Simulation summary

We ran r²SCAN on La$_{3}$B$_{2}$N$_{3}$ (P2/m) and found that its ε$_{2}$ at 3 eV excluding the intraband (Drude) term is 5.7 and its ε$_{2}$ at 5 eV excluding the intraband (Drude) term is 5.1.
We ran r²SCAN on PdCu$_{8}$ (I4/mmm) and found that its ε$_{2}$ at 3 eV excluding the intraband (Drude) term is 8.0 and its ε$_{2}$ at 5 eV excluding the intraband (Drude) term is 5.8.
We ran r2SCAN+rVV10 on NiZrSnSe3 (Cmcm) and found that its ε$_{2}$ at 3 eV excluding the intraband (Drude) term is 11 and its ε$_{2}$ at 5 eV excluding the intraband (Drude) term is 11.
We ran r²SCAN on Ti$_{2}$MoB$_{2}$ (P4/mbm) and found that its ε$_{2}$ at 0.5 eV excluding the intraband (Drude) term is 39, its ε$_{2}$ at 0.75 eV excluding the intraband (Drude) term is 32, its ε$_{2}$ at 1 eV excluding the intraband (Drude) term is 28, its ε$_{2}$ at 1.25 eV excluding the intraband (Drude) term is 28, its ε$_{2}$ at 1.5 eV excluding the intraband (Drude) term is 23 and its ε$_{2}$ at 2 eV excluding the intraband (Drude) term is 17.
When ScAuSi (Pnma) is calculated with r²SCAN, the ε$_{2}$ at 0.5 eV excluding the intraband (Drude) term is 23, the ε$_{2}$ at 0.75 eV excluding the intraband (Drude) term is 23, the ε$_{2}$ at 1 eV excluding the intraband (Drude) term is 28, the ε$_{2}$ at 1.25 eV excluding the intraband (Drude) term is 24, the ε$_{2}$ at 1.5 eV excluding the intraband (Drude) term is 25 and the ε$_{2}$ at 2 eV excluding the intraband (Drude) term is 26.
When Pd$_{8}$P$_{2}$S (C2/m) is calculated with r²SCAN, the ε$_{2}$ at 0.5 eV excluding the intraband (Drude) term is 65, the ε$_{2}$ at 0.75 eV excluding the intraband (Drude) term is 48, the ε$_{2}$ at 1 eV excluding the intraband (Drude) term is 35, the ε$_{2}$ at 1.25 eV excluding the intraband (Drude) term is 28, the ε$_{2}$ at 1.5 eV excluding the intraband (Drude) term is 21 and the ε$_{2}$ at 2 eV excluding the intraband (Drude) term is 15.
We ran r²SCAN on BaMg$_{6}$Zn$_{2}$ (P4/mmm) and found that its ε$_{2}$ at 3 eV excluding the intraband (Drude) term is 4.2 and its ε$_{2}$ at 5 eV excluding the intraband (Drude) term is 1.4.
We ran r²SCAN on ScPd2AgGa2 (P-3m1) and found that its ε$_{2}$ at 3 eV excluding the intraband (Drude) term is 9.2 and its ε$_{2}$ at 5 eV excluding the intraband (Drude) term is 5.6.
We ran r²SCAN on PrNiGe$_{3}$ (Cmmm) and found that its ε$_{2}$ at 0.5 eV excluding the intraband (Drude) term is 33, its ε$_{2}$ at 0.75 eV excluding the intraband (Drude) term is 28, its ε$_{2}$ at 1 eV excluding the intraband (Drude) term is 24, its ε$_{2}$ at 1.25 eV excluding the intraband (Drude) term is 28, its ε$_{2}$ at 1.5 eV excluding the intraband (Drude) term is 25 and its ε$_{2}$ at 2 eV excluding the intraband (Drude) term is 20.
We ran r²SCAN on V$_{2}$Rh$_{3}$Ir$_{3}$ (Pmmm) and found that its ε$_{2}$ at 3 eV excluding the intraband (Drude) term is 23 and its ε$_{2}$ at 5 eV excluding the intraband (Drude) term is 7.7.
We ran r²SCAN on Ni8GeP2 (Immm) and found that its ε$_{2}$ at 0.5 eV excluding the intraband (Drude) term is 74, its ε$_{2}$ at 0.75 eV excluding the intraband (Drude) term is 62, its ε$_{2}$ at 1 eV excluding the intraband (Drude) term is 43, its ε$_{2}$ at 1.25 eV excluding the intraband (Drude) term is 37, its ε$_{2}$ at 1.5 eV excluding the intraband (Drude) term is 30 and its ε$_{2}$ at 2 eV excluding the intraband (Drude) term is 17.
We ran r²SCAN on LaAgAl2Si (Imm2) and found that its ε$_{2}$ at 0.5 eV excluding the intraband (Drude) term is 71, its ε$_{2}$ at 0.75 eV excluding the intraband (Drude) term is 50, its ε$_{2}$ at 1 eV excluding the intraband (Drude) term is 31, its ε$_{2}$ at 1.25 eV excluding the intraband (Drude) term is 29, its ε$_{2}$ at 1.5 eV excluding the intraband (Drude) term is 28 and its ε$_{2}$ at 2 eV excluding the intraband (Drude) term is 17.
When Sr$_{2}$Ni$_{3}$AgAs$_{4}$ (P$\bar{4}$m2) is calculated with r²SCAN, the ε$_{2}$ at 3 eV excluding the intraband (Drude) term is 8.2 and the ε$_{2}$ at 5 eV excluding the intraband (Drude) term is 7.3.
We ran r²SCAN on Pd$_{2}$Pt$_{5}$Sn (Pbam) and found that its ε$_{2}$ at 3 eV excluding the intraband (Drude) term is 12 and its ε$_{2}$ at 5 eV excluding the intraband (Drude) term is 5.7.
When CaHf$_{2}$N$_{3}$ (P6$_{3}$/mmc) is calculated with r²SCAN, the ε$_{2}$ at 3 eV excluding the intraband (Drude) term is 1.8 and the ε$_{2}$ at 5 eV excluding the intraband (Drude) term is 4.7.
We ran r²SCAN on Sc$_{2}$Al$_{3}$Ge (R$\bar{3}$m) and found that its ε$_{2}$ at 3 eV excluding the intraband (Drude) term is 17 and its ε$_{2}$ at 5 eV excluding the intraband (Drude) term is 11.